DFT results

amorphous HfO2 with 6.7 OH per nm², reaction Hf(NMe2)4 → HfC8H24N4(H)* (in which the surface's O-H bond parts, with what it took from the surface in brackets; Hf(NMe2)4 = tetrakis(dimethylamido)hafnium) at a full inhibitor layer of 1-octanethiol (bound by OctSH + OH* → C8H17S* + H2O; 4.2 per nm²), less one molecule per cell,, 1.19 nm² cell, gas at 10 Pa by transition-state theory on ωB97M-V//r²SCAN+rVV10 (remark: not checked against measurements; from a constrained structure, not a true saddle; one patch of a glass that a learned potential made; the top may be a constrained point on the way into the layer; with estimated vibrations) -> k_B T² d ln k/dT for the reaction from the adsorbed state at 250 °C 0.33 eV, base-10 logarithm of the unimolecular rate constant from the adsorbed state in s⁻¹ at 250 °C 6.8, log10 of the rate constant of the reverse reaction in s⁻¹ at 250 °C 2.3, log10 of the forward turnover frequency in s⁻¹ at 250 °C, neglecting the reverse reaction -1.5